Calculated properties

Ta2V3Si (space group P63/mmc); DFT (r2SCAN); bulk modulus: 207 GPa
RbSe6Th2 (space group No. 71); DFT (r2SCAN); bulk modulus: 40 GPa
AlCsO6Ti2 (space group No. 2); r2SCAN+rVV10; bulk modulus: 87 GPa
B2GdOs3 (space group No. 191); DFT (r2SCAN); bulk modulus: 270 GPa
CaNi4Si2 (space group P42/mnm); DFT (r2SCAN); bulk modulus: 152 GPa
LaPdPb (space group P-62m); DFT (r2SCAN); bulk modulus: 80 GPa
VMoO5 (space group P4/n); r2SCAN+U; bulk modulus: 27 GPa
Mo3S8TlV (space group No. 166); r2SCAN+rVV10; bulk modulus: 43 GPa
Lu4Zr4O3 (space group I4/mmm), no spin; DFT (r2SCAN); bulk modulus: 112 GPa
Gd2CH2 (space group P-3m1); DFT (r2SCAN); bulk modulus: 93 GPa
CaNi2Zn3 (space group No. 191); DFT (r2SCAN); bulk modulus: 100 GPa
Ag2Cd4PtRh (space group No. 123); r2SCAN+rVV10; bulk modulus: 128 GPa